Computed values

When HgMoF6 (R-3, rhombohedral) is calculated with r2SCAN+U, the net magnetization is 0.00 μB per atom. When Tl2SrSnS4 (P21212, orthorhombic) is calculated with r2SCAN+rVV10, the net magnetization is 0.00 μB per atom. We ran r2SCAN+rVV10 on tetragonal europium orthovanadate (I41/amd, tetragonal) (remark: the magnetic order is undecided) and found that its net magnetization is 1.00 μB per atom. We ran r2SCAN+U on MnNb2O7 (C2/c) (remark: the magnetic order is undecided) and found that its net magnetization is 0.30 μB per atom. We ran r2SCAN+rVV10 on α-osmium tetraphosphide and found that its net magnetization is 0.00 μB per atom. When HfFe2Be (I4/mmm, tetragonal) is calculated with r2SCAN, the net magnetization is 0.00 μB per atom. When ScCoGa (Cmcm, orthorhombic) is calculated with PBEsol, the net magnetization is 0.00 μB per atom. When Rb3AgAu2Bi2 (C2/m) is calculated with r2SCAN+rVV10, the net magnetization is 0.00 μB per atom. When ZrSiSb (P4/nmm, tetragonal) is calculated with r2SCAN, the net magnetization is 0.00 μB per atom. We ran PBE on GdHO (gadolinium oxyhydride) (Pnma, orthorhombic) and found that its net magnetization is 0.00 μB per atom. When KCr2F6 (P-1, triclinic) is calculated with r2SCAN+U, the net magnetization is 0.00 μB per atom. We ran r2SCAN+rVV10 on VSbO3 (R-3, rhombohedral) and found that its net magnetization is 0.00 μB per atom. We ran r2SCAN on CaMg4CdP4 (P-3m1) and found that its net magnetization is 0.00 μB per atom. When Mn3F7 (Cc, monoclinic) is calculated with r2SCAN+U, the net magnetization is 0.00 μB per atom. When Na3YMn2O6 (P-1, triclinic) is calculated with r2SCAN+U+rVV10, the net magnetization is 0.00 μB per atom. We ran r2SCAN+rVV10 on Pb2ZnWO6 (I4mm) and found that its net magnetization is 0.00 μB per atom. We ran r2SCAN on Mn2FeGaC (C2/m) and found that its net magnetization is 0.00 μB per atom. When LaYMgHfO6 (P21, monoclinic) is calculated with r2SCAN, the net magnetization is 0.00 μB per atom. We ran PBE on BeAl2S4 (I-42m, tetragonal) and found that its net magnetization is 0.00 μB per atom. When beta-germanium telluride is calculated with PBE, the net magnetization is 0.00 μB per atom. When Hf3Ta2Si3N (P63/mcm, hexagonal) is calculated with r2SCAN, the net magnetization is 0.00 μB per atom. We ran r2SCAN on MnVO4 (P2/c, monoclinic) and found that its net magnetization is 0.67 μB per atom. When Cs3NaAu4 (Pmmn, orthorhombic) is calculated with r2SCAN, the net magnetization is 0.00 μB per atom. We ran r2SCAN+rVV10 on Li3Ca2(CN2)2(N3)3 (C2/m, monoclinic) and found that its net magnetization is 0.00 μB per atom.